Computed values

Task: estimate the r²SCAN result for anatase TiO2 (I41/amd) containing 9.1×10²⁰ cm⁻³ substitutional Ge on Ti sites (3.12% site fraction) (neutral dopants in a periodic supercell, undoped r2SCAN lattice parameters, without SOC) (remark: not checked against measurements).
Answer: free carriers per dopant in the host bands 0.00

Task: estimate the r²SCAN result for AlN (P63mc) with B on 2.78% of the Al sites (1.3×10²¹ cm⁻³) (periodic array of neutral dopants, at the undoped r2SCAN lattice, no spin-orbit coupling) (remark: not checked against measurements).
Answer: free carriers per dopant in the host bands 0.00